[r2SCAN+rVV10 with PBEsol's Born charges and ε∞] perovskite SrTiO3, (111) film at +1% biaxial strain, space group Cc, pseudocubic axes a ≤ b ≤ c, single domain at 0 K and fixed strain (remark: this method missed its lab check; a very soft mode makes the permittivity uncertain normal to the film; functionals disagree over twofold along one direction; functionals disagree on how polar it is; the cell is polar, so this may be a frozen ferroelectric's response; omits the quantum motion that keeps real SrTiO3 non-polar): static permittivity along b = 330
[DFT (r2SCAN)] boron nitride (BN) (F-43m), C incorporated on the B sublattice neighboring H in an interstitial position (C_B–H_i), charge 0, C3v symmetry, atom: the defect's C, with 1 H and 3 N as neighbours: single-atom (Einstein) wavenumber (stiffest axis, with all other atoms held) = 1146 cm-1, single-atom (Einstein) wavenumber (middle axis, with all other atoms held) = 977 cm-1, single-atom (Einstein) wavenumber (softest axis, with all other atoms held) = 968 cm-1
[HSE06 ΔSCF on r2SCAN+rVV10 geometries] hydroxyl-covered monoclinic HfO2(001) with a bridging OH density of 7.6 × 10¹⁴ cm⁻², surface Hf atom (bonded to 6 O, and to N of the adsorbate; 1.2 Å below the adsorbate-free surface's top heavy atom) beside intact adsorbed NF3, adsorption density 0.95 nm⁻² (remark: its lab check passed, but had no case like this; its calibration, in a metal, may not carry over; at best metastable, as a reacted form is lower; less sure for a transition metal in a compound): core-level Hf 4f7/2 binding energy (from the vacuum level of the adsorbate-free surface, calibrated to one measured line) = 21.42 eV
[DFT (r2SCAN)] amorphous Ga-Zn-O with Ga:Zn = 2:1, O atom (bonded to 2 Ga and 1 Zn; 3.62 Å from the defect) at an O vacancy (charge +2; the missing O was bonded to 2 Ga and 1 Zn; nearest metals Ga at 2.1 Å, Zn at 2.1 Å, Ga at 2.5 Å, Zn at 2.8 Å and Ga at 3.1 Å) (remark: such values missed their lab check; a learned potential made the glass; includes a lasting rearrangement of the glass): quadrupole coupling C_Q of ¹⁷O = 5.95 MHz, field-gradient asymmetry η = 0.41
[hybrid DFT (HSE06)] hexagonal lanthanum(III) oxide, Fe incorporated on the La sublattice (FeLa), charge +3, spin 2, about C1 symmetry, nucleus: O with 5 La at 2.61 to 2.81 Å and 4 O at 2.87 to 2.95 Å, 3.43 Å from the atom with the most spin (remark: this charge is never the stable one; a lower, rearranged state exists): isotropic ¹⁷O hyperfine coupling a = -10.4 MHz, axial ¹⁷O hyperfine coupling b (A∥ = a + 2b) = -32.3 MHz, quadrupole coupling eQVzz/h of ¹⁷O = -16.0 MHz, field-gradient asymmetry η = 0.00, net spin on the atom (in its Voronoi cell) = 0.907 electrons, net s spin on the atom (in its PAW sphere) = 0.012 electrons
[rev-vdW-DF2] reaction SiH2Cl2* → SiH2Cl* + Cl* on Si-terminated PtSi(011) (axes b < a < c) precovered with 3.8 CH2CHCH2 per nm², lateral cell area: 1.58 nm² (remark: the barrier may be too high, as the path starts above the reactants' lowest state; the layer rearranges into a higher form than its reference, and a lower one may exist): Cl-Si distance in the transition state (breaking bond) = 2.34 Å, magnitude of the transition state's imaginary frequency (rigid slab) = 177 cm-1, net Bader charge on the adsorbate in the transition state = -0.22 e, zero-point correction to the forward barrier = -0.04 eV
[DFT (PBEsol)] B1-phase GaN with Li occupying 2.08% and Hf occupying 4.17% of cation sites, stress-free, Ga45Hf2LiN48 SQS supercell, one configuration (remark: not checked against measurements): lattice constant a = 4.241 Å
[HSE06 on r2SCAN geometries] amorphous In-Zn-O with In:Zn = 1:5, Zn atom (bonded to 4 O; to 5 O without the defect; 3.57 Å from the defect) at interstitial H (charge -1; as H on metal; nearest metals Zn at 1.7 Å, Zn at 1.8 Å, Zn at 2.2 Å, Zn at 2.7 Å and Zn at 2.7 Å) (remark: such values missed their lab check; a learned potential made the glass; usually not the lowest form at this charge): quadrupole coupling C_Q of ⁶⁷Zn = -15.6 MHz
[harmonic transition-state theory on optB88-vdW//rev-vdW-DF2] breakdown of Hf(HF)(NH)F3 already adsorbed on Hf/N-terminated HfN(100) into Hf(NH)F3* and HF* (remark: the same calculation in rev-vdW-DF2 missed its lab check on barriers; freeing the products takes more than this barrier; a reactant or product has no intact minimum): log10 of the forward rate constant in s⁻¹ (200 °C) = 8.8, log10 of the forward rate constant in s⁻¹ (300 °C) = 9.5, log10 of the forward rate constant in s⁻¹ (400 °C) = 10.1
[HSE06-D3(BJ)//r2SCAN+rVV10] (111) surface of silicon with one Br atop every top-layer Si atom, etch step F(g) → F (on the site's own Si), with none of the surface's bonds parted (the first reaction of F• near the Si-Si back bond of (*Si)3SiBr), A = 1.15 nm² per surface cell (remark: not checked against measurements; its electronic state is in doubt): reaction energy (from the separated reactants to the product) = -2.20 eV
[rev-vdW-DF2] bare (111)-oriented Au, band of the symmetric C-H stretch of CH3 bonded to Si (3 modes per cell) at the reacting site after the step SiMe3(NMe2) → SiMe3* + NMe2*, A_cell = 1.2 nm² (remark: the real surface's full reconstruction is left out; the product may have lower forms): mean length of the stretching bonds = 1.105 Å
[DFT (r2SCAN)] amorphous In-Zn-O with In:Zn = 1:2, Zn atom (neighbours O at 1.91, 1.99, 2.00 and 2.10 Å; nearest metal Zn at 2.84 Å), melt-quench model no. 4, without defects (remark: not checked against measurements; a learned potential made the glass): initial-state Zn 1s binding-energy shift (relative to its element's mean in the defect-free film) = 0.05 eV
[PBEsol on r2SCAN geometries] Ta5N6 (tantalum nitride) (P63/mcm), Si incorporated on the Ta sublattice (SiTa), most stable of the symmetry-inequivalent sites (remark: not checked against measurements): solution energy (against bulk Si and bulk Ta) = 1.78 eV
[r2SCAN ΔSCF on r2SCAN+rVV10 geometries] amorphous Si2N2O terminated with 1.7 NH2, 3.4 OH and 3.4 NH per nm², F atom (bonded to C; one of 6 alike) of intact adsorbed hexafluoroacetylacetone (enol), adsorption density 0.85 nm⁻² (remark: not checked against measurements; one small patch, and a learned potential made the glass; the surface is metastable, as it has a lower form; at best metastable, as a reacted form is lower): core-level F 1s binding-energy shift (relative to F bonded to C in gaseous Hhfac, a mean over 6 such atoms) = -1.27 eV, initial-state part of the F 1s shift (relative to F bonded to C in gaseous Hhfac, a mean over 6 such atoms) = -0.56 eV, final-state (screening) part of the F 1s shift (relative to F bonded to C in gaseous Hhfac, a mean over 6 such atoms) = -0.71 eV
[DFT (PBEsol)] (0001) surface of β-Si3N4 bearing 6.0 NH2 and 6.0 NH per square nanometer, band of the antisymmetric C-H stretch of CH3 bonded to N (the lower in wavenumber of 2 such; 4 modes per cell) at the reacting site before the step N-Hf(NH2)(NMe2)2* + NH3 → N-Hf(NH2)2(NMe2)* + HNMe2 (earlier: Hf(NMe2)4 binds at N-H and loses NMe2 as HNMe2, then NH3 replaces the grafted group's NMe2 with NH2, releasing HNMe2), A_cell = 1.5 nm²: mean length of the stretching bonds = 1.115 Å
[HSE06 band edges on the r2SCAN+rVV10 line-up] (001)-oriented tetragonal PbZr0.5Ti0.5O3 film (P4mm) sandwiched between shorted oxygen-terminated IrO2(101) electrodes, 11 cation planes thick, ending in PbO, ordered alloy, rutile IrO2 strained to fit the film, single domain (remark: this method missed its lab check; the electrode is strained by up to 5.9%; an interface reacted): electron barrier (interface that the polarization points away from) = 2.02 eV, electron barrier (interface that the polarization points toward) = 1.55 eV, hole barrier (interface that the polarization points away from) = 1.52 eV, hole barrier (interface that the polarization points toward) = 1.98 eV